Computed values

When a Zn atom (bonded to 4 O; 3.57 Å from the defect) at interstitial H (charge -1; as H on metal; nearest metals In at 1.8 Å, In at 2.0 Å, Ga at 3.0 Å, Ga at 3.0 Å and In at 3.1 Å) in amorphous-phase InGaZnO4 is calculated with HSE06 on r²SCAN geometries (remark: such values missed their lab check; a learned potential made the glass; usually not the lowest form at this charge; includes a lasting rearrangement of the glass), the ⁶⁷Zn quadrupolar coupling constant C_Q is 16.5 MHz.